We ran r2SCAN+rVV10 on the etch step (*Si)2SiBr2 + HBr(g) → (*Si)SiBr3 + *SiH (HBr breaking the Si-Si back bond; once the site has reacted with 1 HBr) on Si(111), with one Br on each top Si atom (1.15 nm² cell) (remark: includes the strain of a crowded layer; other bonds change too; the saddle covers only a later part of the step) and found that its zero-point correction to the activation barrier from the adsorbed state is -0.10 eV and its ZPE correction to ETS (referenced to separated reactants) is -0.07 eV.

We ran r2SCAN+rVV10 on the etch step (*O)2Si(OH)2 + H2O(g) → (*O)Si(OH)3 + *OH (H2O breaking the Si-O back bond; once the site has reacted with 1 H2O) on amorphous SiO2 with 4.1 OH per nm² (at the Si that starts bonded to O at 1.61, O at 1.63, O at 1.63 and O at 1.63 Å, whose 1.63 Å bond breaks, 1.45 nm² cell) (remark: one patch of a glass that a learned potential made; one site of one small amorphous model; the surface is metastable, as it has a lower form) and found that its ZPE correction to the activation energy from the adsorbed state is -0.06 eV, its zero-point vibrational energy (ZPVE) contribution to the transition state energy relative to isolated reactants is 0.05 eV, its ΔZPE_ads (before reaction) is 0.11 eV and its ZPE correction to the reaction energy (separated reactants → product) is 0.07 eV.

We ran r2SCAN+rVV10 on the reaction SiHCl3(g) → SiHCl2* + Cl* (dissociative adsorption; the two halves go to the two atoms of one dimer) at whichever two nearby dimer atoms give the lowest path (bare Ge and bare Ge) on clean Ge-terminated Si(001)-(2×1) (surface supercell of 2.36 nm²) and found that its zero-point energy correction to the activation energy from the adsorbed state is -0.02 eV, its zero-point vibrational energy (ZPVE) correction to the TS energy, relative to the separated reactants is -0.01 eV, its ΔE_ZPE of adsorption, prior to reaction is 0.01 eV and its zero-point energy correction to the reaction energy from the separated reactants to the product is 0.01 eV.

We ran r2SCAN+rVV10 on the reaction C2H2(g) → C2H2* (addition to dangling bonds; one C atom bonds to the bare site) at a bare C atom at a step's edge on 4H-SiC(0001) with single-bilayer steps and hydrogen passivation everywhere but the reaction site (H* on an C next to the site, 2.62 nm² cell) and found that its zero-point energy correction to the activation energy from the adsorbed state is -0.01 eV, its zero-point vibrational energy (ZPVE) correction to the TS energy, relative to the separated reactants is 0.01 eV, its ΔE_ZPE of adsorption, prior to reaction is 0.02 eV and its zero-point energy correction to the reaction energy from the separated reactants to the product is 0.10 eV.

When the reaction N2H4 → NH2* + NH2* (dissociative adsorption) on clean Ir(111) (surface supercell of 1.02 nm²) is calculated with r2SCAN+rVV10, the zero-point energy correction to the activation energy from the adsorbed state is -0.11 eV, the zero-point vibrational energy (ZPVE) correction to the TS energy, relative to the separated reactants is -0.01 eV, the ΔE_ZPE of adsorption, prior to reaction is 0.10 eV and the zero-point energy correction to the reaction energy from the separated reactants to the product is -0.08 eV.